Calculated properties

Task: estimate the PBEsol result for KPrS2 (R-3m).
Answer: net magnetization 0.50 Bohr magnetons per atom

Task: estimate the HSE06 result for BaSr2Zn3O6 (C2) (at a pressure of 4.5 GPa).
Answer: computed bandgap 4.04 eV